First-principles data

PBEsol ΔSCF on r2SCAN geometries run on monoclinic HfO2 (space group P21/c), N on O's site next to Ti on Hf's site, charge +3, on the O site with 3 Hf at 2.04 to 2.14 Å, atom: O with 1 N at 1.46 Å, 1 Ti at 1.97 Å and 2 Hf at 2.40 to 2.75 Å, 1.5 Å from the defect (remark: such values missed their lab check) finished: O 1s core-level shift relative to the same site in the perfect crystal = 2.86 eV, O 1s XPS chemical shift vs. the mean of all oxygen sites in the defect-free crystal = 2.62 eV